Simulation summary

4H-SiC [P63mc], Mg on Si's site, 4H polytype, charge 0, spin 1, on the quasi-cubic site of Si, about Cs symmetry, nucleus: C with 3 Si at 1.85 to 1.86 Å and 1 Mg at 2.15 Å, with the most spin
functional: hybrid DFT (HSE06)
isotropic ¹³C hyperfine coupling a: 21.2 MHz
axial ¹³C hyperfine coupling b (A∥ = a + 2b): 23.6 MHz
net spin on the atom (in its Voronoi cell): 0.503 electrons
net s spin on the atom (in its PAW sphere): 0.015 electrons
net p spin on the atom (in its PAW sphere): 0.270 electrons